Computed values

[PBE0-D3(BJ)//ωB97X-D3(BJ)] gaseous SOCl, name: chlorooxosulfur (remark: this method's mean absolute error is over its lab check's limit; a ground state's spin is unsure): EA_ad = 1.74 eV
[CCSD(T)//ωB97X-D3(BJ)] gaseous HfMe, name: methylhafnium (remark: not checked against measurements; more diffuse functions might bind the anion more; the ion is at best metastable): EA_ad = 0.12 eV, VDE of the anion = 0.14 eV
[CCSD(T)//ωB97X-D3(BJ)] gaseous WOCl, name: chlorooxotungsten (remark: not checked against measurements; a ground state's spin is unsure): EA_ad = 1.89 eV, VDE of the anion = 1.97 eV
[CCSD(T)//ωB97X-D3(BJ)] gaseous C2H5, name: ethyl radical (remark: more diffuse functions might bind the anion more; the ion is at best metastable): EA_ad = -0.22 eV
[ωB97M-V//ωB97X-D3(BJ)] gaseous SbH2(tBu), name: (tert-butyl)dihydridoantimony (remark: not checked against measurements; the ion is at best metastable): EA_ad = -0.57 eV, VDE of the anion = 0.64 eV
[PBE0-D3(BJ)//ωB97X-D3(BJ)] gaseous Ir(MeCp)(C4H6), name: (butadiene)(methylcyclopentadienyl)iridium (remark: not checked against measurements; the ion is at best metastable): adiabatic EA (anion rearranges during geometry optimization) = -0.76 eV, vertical electron detachment energy of the rearranged anion = 1.30 eV
[ωB97M-V//ωB97X-D3(BJ)] gaseous TiCl(NMe2)2, name: chlorobis(dimethylamido)titanium (remark: not checked against measurements; a ground state's spin is unsure): EA_ad = 0.62 eV, VDE of the anion = 1.04 eV
[CCSD(T)//ωB97X-D3(BJ)] gaseous HCl, name: hydrogen chloride (remark: not checked against measurements; the ion is at best metastable): adiabatic electron affinity (anion is a weakly bound complex of fragments) = -0.67 eV, vertical electron detachment energy of the weakly bound anionic fragment complex = 1.97 eV
[CCSD(T)//ωB97X-D3(BJ)] gaseous CS2, name: carbon disulfide (remark: not checked against measurements): EA_ad = 0.43 eV, VDE of the anion = 1.17 eV
[r²SCAN-D4//ωB97X-D3(BJ)] gaseous ZrCp(NMe2)2, name: (cyclopentadienyl)bis(dimethylamido)zirconium (remark: not checked against measurements; a ground state's spin is unsure; more diffuse functions might bind the anion more; the ion is at best metastable): EA_ad = 0.04 eV, VDE of the anion = 0.07 eV
[PBE0-D3(BJ)//ωB97X-D3(BJ)] gaseous CoOCl2, name: dichlorooxocobalt (remark: not checked against measurements; the double hybrid and the other functionals disagree): EA_ad = 4.44 eV
[ωB97M-V//ωB97X-D3(BJ)] gaseous Zn(GeH3), name: (germyl)zinc (remark: not checked against measurements): EA_ad = 1.50 eV
[ωB97M-V//ωB97X-D3(BJ)] gaseous SiH2CH2 (remark: not checked against measurements): EA_ad = 0.11 eV
[r²SCAN-D4//ωB97X-D3(BJ)] gaseous Ru(OH)3, name: trihydroxoruthenium (remark: not checked against measurements; a ground state's spin is unsure): EA_ad = 1.23 eV, VDE of the anion = 1.29 eV
[ωB97M-V//ωB97X-D3(BJ)] gaseous CrBr, name: chromium monobromide (remark: not checked against measurements; a ground state's spin is unsure): EA_ad = 1.15 eV, VDE of the anion = 1.31 eV
[PBE0-D3(BJ)//ωB97X-D3(BJ)] gaseous Zr(OiPr)4, name: tetraisopropoxozirconium (remark: not checked against measurements; the ion is at best metastable): EA_ad = -0.45 eV, VDE of the anion = 1.11 eV